With TASK on r²SCAN geometries, we obtain for InAlP2 (P-4m2) with 3.12% of the P sites occupied by O (6.8×10²⁰ cm⁻³) (ordered alloy, periodic dopants in charge state q = 0, undoped lattice parameters from r2SCAN, w/o SOC) (remark: not checked against measurements) a calculated band center of the lowest spin-minority impurity band in the band gap, measured from the valence band maximum of 1.81 eV, a calculated bottom of the lowest in-gap impurity band (minority spin) above the VBM of 1.67 eV, a calculated top of the lowest minority-spin impurity band in the gap above the valence band edge of 1.86 eV, an electron filling of the lowest-energy minority-spin impurity band in the bandgap of 0.0 %, a localisation on the O atom of the lowest minority-spin in-gap impurity band of 9 % and a fraction of the lowest minority-spin in-gap impurity band localized on the neighbors of O of 46 %.